supported Ti_3 cluster on bare β-phase Si3N4(0001), lowest form found, including any reaction with the surface
functional: r²SCAN+rVV10
remark: it reacts with the surface, and a lower structure may well be missing; the surface is metastable, as it has a lower form
shortest Ti-Ti distance within the cluster: 2.96 Å
shortest distance to a surface N atom: 1.77 Å
net Bader charge on the cluster: 3.92 e
net Hirshfeld spin moment on the cluster: 1.0 μB
adhesion energy against the free cluster frozen in this shape (positive if bound): 16.08 eV

Ti cluster with 4 atoms on a free-standing MoS2 single layer containing V_S at one in 16 top S sites, lowest heaped or upright form
functional: r²SCAN+rVV10
shortest Ti-Ti distance within the cluster: 2.52 Å
shortest distance to a surface S atom: 2.40 Å
net Bader charge on the cluster: 2.18 e
net Hirshfeld spin moment on the cluster: 3.8 μB
adhesion energy against the free cluster frozen in this shape (positive if bound): 7.88 eV

titanium cluster containing 5 atoms on alpha-cristobalite SiO2(101), single silanol density 4.9 per nm², lowest flat-lying form
functional: r²SCAN+rVV10
remark: may include a change of the surface itself; the flat form isn't level
shortest Ti-Ti distance within the cluster: 2.43 Å
shortest distance to a surface O atom: 2.01 Å
net Bader charge on the cluster: 2.62 e
net Hirshfeld spin moment on the cluster: 3.6 μB
adhesion energy against the free cluster frozen in this shape (positive if bound): 4.83 eV

a 2-atom Ti cluster on θ-TaN(0001), with a full layer of NH in the places of the next N, lowest form found, including any reaction with the surface
functional: GGA-PBEsol
remark: it reacts with the surface, and a lower structure may well be missing; an idealized termination
shortest Ti-Ti distance within the cluster: 2.61 Å
shortest distance to a surface N atom: 1.86 Å
net Bader charge on the cluster: 3.31 e
net Hirshfeld spin moment on the cluster: 0.0 μB
adhesion energy against the free cluster frozen in this shape (positive if bound): 11.48 eV